When P42/mnm RuO2(100) on R-3m SrCN2(01-12) is calculated with r2SCAN+rVV10, the shortest distance across the interface is 2.07 Å and the interface dipole barrier is 2.09 eV.
We ran r2SCAN+rVV10 on Ga2AsP(100) [zincblende (110)] on a Ge(100) substrate, fit 4 and found that its shortest distance across the interface is 2.32 Å and its interface dipole barrier is -0.0152 eV.
When Al(100) on an Al4CO4(010) substrate, fit 2 is calculated with r2SCAN+rVV10, the shortest distance across the interface is 1.76 Å and the interface dipole barrier is -0.574 eV.
We ran r2SCAN+rVV10 on MnIr(110) on a hexagonal CdS(10-10) substrate and found that its shortest distance across the interface is 2.33 Å and its interface dipole barrier is -0.0264 eV.